Crystal, Symmetry, Method, Density of states at the Fermi energy [per eV per atom]
tetragonal CuCoSc6, I4/mmm, DFT-r2SCAN, 0.88